Simulation summary

AlISe (space group C2/m, no. 12), arsenic at the selenium position, sublattice concentration 1/12 by r²SCAN+D3(BJ) → calculated largest gap near EF 2.337 eV, calculated energy gap between occupied and unoccupied states 0.000 eV
Ag2NaPS4 (space group I-42m, no. 121), arsenic at the phosphorus position, sublattice concentration 1/4 by rVV10 → calculated largest gap near EF 0.917 eV, calculated energy gap between occupied and unoccupied states 0.917 eV
CaGe2O5 (space group Pbam, no. 55), iron at the germanium position (6-fold site), sublattice concentration 1/8 by TPSSh (remark: doubtful: the result may owe much to the strain of another method's geometry) → calculated largest gap near EF 2.391 eV, calculated energy gap between occupied and unoccupied states 2.391 eV
Y2VAsO8 (space group I-4m2) by HSE06 → calculated largest gap near EF 5.015 eV, calculated energy gap between occupied and unoccupied states 5.015 eV
AlO3Sc perovskite by HSE06 → calculated largest gap near EF 6.575 eV, calculated energy gap between occupied and unoccupied states 6.575 eV
AsF6H2LiO (space group Imma, no. 74), silver at the lithium position, sublattice concentration 1/4 by r²SCAN+rVV10 → calculated largest gap near EF 3.337 eV, calculated energy gap between occupied and unoccupied states 3.337 eV
GeS2 (space group Fdd2, no. 43) by WC → calculated largest gap near EF 2.325 eV, calculated energy gap between occupied and unoccupied states 2.325 eV [measured: GeS2 (amorphous): optical gap = 3.07 eV]
ordered ZnS0.4Se0.2Te0.4 (space group Cm, no. 8) by SOGGA → calculated largest gap near EF 0.866 eV, calculated energy gap between occupied and unoccupied states 0.866 eV